* NdFeO$_{3}$ perovskite: r²SCAN+U bulk modulus 184 GPa
* ScZrRu$_{2}$ [Fm$\bar{3}$m]: r²SCAN bulk modulus 177 GPa
* Ti2InAl [P4/mmm]: r²SCAN bulk modulus 108 GPa
* BaSrMgSb2 [Cmc21]: r²SCAN+rVV10 bulk modulus 34 GPa
* Ba$_{2}$Pd$_{4}$InGa$_{3}$ [P$\bar{4}$m2]: r²SCAN bulk modulus 73 GPa
* La$_{6}$Bi$_{2}$AsTe$_{3}$ [C2/m]: r²SCAN+rVV10 bulk modulus 59 GPa
* Ti$_{2}$CrPt$_{2}$CuAl$_{2}$ [P$\bar{4}$m2]: r²SCAN bulk modulus 186 GPa
* YNi4In [F-43m]: r²SCAN bulk modulus 148 GPa
* Nd2Co2SiC [Immm]: r²SCAN bulk modulus 108 GPa
* ordered Ba$_{0.5}$Sr$_{1.5}$Cu [C2/m]: r²SCAN+rVV10 bulk modulus 15 GPa
* CuV$_{6}$O$_{15}$ [P1]: r²SCAN+U bulk modulus 89 GPa
* GdS$_{2}$ [P2$_{1}$/c]: r²SCAN bulk modulus 83 GPa
* Mg4MnPd5 [P4/mmm]: r²SCAN bulk modulus 110 GPa
* Nb$_{3}$Mo$_{3}$SnGe [R3]: r²SCAN bulk modulus 210 GPa
* Hf$_{5}$TiC$_{6}$ [C2/m]: r²SCAN bulk modulus 245 GPa
* TaPd5Al2 [I4/mmm]: r²SCAN bulk modulus 197 GPa
* LaRu$_{2}$Sn$_{2}$B [P4/mmm]: r²SCAN bulk modulus 138 GPa
* monoclinic Nd$_{4}$Al$_{2}$O$_{9}$: r²SCAN bulk modulus 128 GPa
* monoclinic TbCl2F [C2/c, #15]: r²SCAN bulk modulus 64 GPa
* triclinic Ag2CoAlF7 [P-1, #2]: r²SCAN+U bulk modulus 80 GPa
* SrPtZn$_{2}$ [Cmcm]: r²SCAN bulk modulus 51 GPa
* KLaSiS$_{4}$ [P2$_{1}$/m]: r²SCAN+rVV10 bulk modulus 28 GPa
* TiNbCP [P$\bar{6}$m2]: r²SCAN bulk modulus 218 GPa
* YFe$_{2}$P$_{2}$ [I4/mmm]: r²SCAN bulk modulus 108 GPa
* C$_{2}$H$_{12}$ClNNa$_{2}$O$_{8}$P$_{2}$ [P2$_{1}$/m]: r²SCAN+rVV10 bulk modulus 30 GPa
* Sc$_{2}$CrB$_{6}$ [Pbam]: r²SCAN bulk modulus 209 GPa
* Ca2MnGaS5 [Cmc21]: r²SCAN bulk modulus 51 GPa
* Ca$_{3}$ScGa$_{4}$ [P4/mmm]: r²SCAN bulk modulus 49 GPa
* Pd5Cu [Cmmm]: r²SCAN bulk modulus 177 GPa
* La$_{2}$IrGa$_{3}$ [Cm]: r²SCAN bulk modulus 76 GPa
* ErAl2 [Fd-3m]: r²SCAN bulk modulus 89 GPa
* Zr2Zn3Ga [Fmmm]: r²SCAN bulk modulus 118 GPa